{"formula": "TaHfZn3N5", "sg": "P21, No. 4", "case": "temperature: 300", "xc": "Boltzmann equation in the hybrid HSE06", "mean lattice thermal conductivity at 300 K by the Boltzmann equation in HSE06 [W/(m K)]": 16.33, "lattice thermal conductivity in HSE06 at 300 K in the worst direction [W/(m K)]": 14.3, "ratio of the best direction's lattice thermal conductivity to the worst's at 300 K by the Boltzmann equation in HSE06": 1.23, "mean width of the phonons, as a share of their frequency, at 300 K by the Boltzmann equation in HSE06 [%]": 0.83, "share of the lattice thermal conductivity that is tunnelling between modes at 300 K by the Boltzmann equation in HSE06 [%]": 1.39}
{"formula": "U2Fe3Co", "sg": "R-3m", "xc": "DFT-r2SCAN", "mean ε2 of the transitions between bands from 800 to 2500 nm": 61.1, "mean absorption of a small sphere in water from 700 to 1350 nm [μm² per μm³]": 3.1, "mean absorption of a small sphere in water from 400 to 700 nm [μm² per μm³]": 9.5}
{"formula": "LiBO2", "sg": "Cmc21, No. 36", "xc": "DFT-r2SCAN", "net magnetic moment [μB/atom]": 0.0}
{"formula": "Rh3La4", "sg": "I-43d, No. 220", "xc": "DFT-r2SCAN", "formation energy [eV/atom]": -0.7}
{"formula": "C15 Rh2La", "sg": "Fd-3m, No. 227", "xc": "DFT-r2SCAN", "density [g/cm³]": 10.22, "energy above competing phases [meV/atom]": -92, "cohesive energy [eV/atom]": 5.67, "states at Fermi level [per eV per atom]": 0.41}
{"formula": "2H-SiC", "case": "(10-10) facet", "xc": "DFT-r2SCAN", "surface energy [J/m2]": 2.6, "measured": "SiC (phase not stated): mean surface energy = 2.8 J/m² (ceramic)"}
{"formula": "AgAlAsO4F", "sg": "Pnna, No. 52", "xc": "r2SCAN+rVV10", "density [g/cm³]": 4.84, "energy above competing phases [meV/atom]": 4, "cohesive energy [eV/atom]": 4.81}
{"formula": "Hf6RbCsO13", "sg": "Cm, No. 8", "xc": "DFT-HSE06", "calculated least direct gap [eV]": 6.40}
{"formula": "BaB2O4", "sg": "R3c, No. 161", "xc": "DFT-HSE06", "net magnetic moment [μB/atom]": 0.0}
{"formula": "GdFeNi2", "sg": "Cm", "xc": "DFT-r2SCAN", "formation energy [eV/atom]": -0.2}
{"formula": "cinnabar HgTe", "sg": "P3121", "xc": "r2SCAN+rVV10", "formation energy [eV/atom]": -0.2, "measured": "HgTe (F-43m): formation enthalpy = -7.6 kcal/mol (298 K)"}
{"formula": "ThCl2", "sg": "P63/mmc", "xc": "optB86b-vdW", "formation energy [eV/atom]": -1.9}